First-principles data

At the PET-OMat-S (machine-learned potential) level, Ga6PSb3As2 (space group C2) shows a bulk modulus of 53 GPa.
According to PET-MAD-S 1.6 (machine-learned potential), RaAs2O6 (space group P-31m) has a bulk modulus of 106 GPa.
According to SevenNet-l3i5 (machine-learned potential), Nb4CoPt3Ge4 (space group Pm) has a bulk modulus of 191 GPa.
At the PET-OMat-S (machine-learned potential) level, MnCoNi2 (space group P4/mmm) shows a bulk modulus of 156 GPa.
At the PBEsol level, Ca2YAgSe4 (space group P2/m) shows a bulk modulus of 60 GPa.
At the rev-vdW-DF2 level, HfSe2 (space group R-3m) shows a bulk modulus of 33 GPa.
At the r2SCAN level, Rb2InBr5 (space group P4/mmm) shows a bulk modulus of 12 GPa.
At the MACE-MPA-0 (machine-learned potential) level, HfZrCuSi4 (space group Cmcm) shows a bulk modulus of 147 GPa.
According to MACE-MPA-0 (machine-learned potential), Hf2ZrTi3Sn3 (space group Amm2) has a bulk modulus of 118 GPa.
According to rVV10, HfNbSe3Te (space group Pm) has a bulk modulus of 37 GPa.
According to MACE-MPA-0 (machine-learned potential), Cs2Ga2As2O (space group C2/m) has a bulk modulus of 23 GPa.
According to PBEsol, V5Mo2 (space group C2/m) has a bulk modulus of 220 GPa.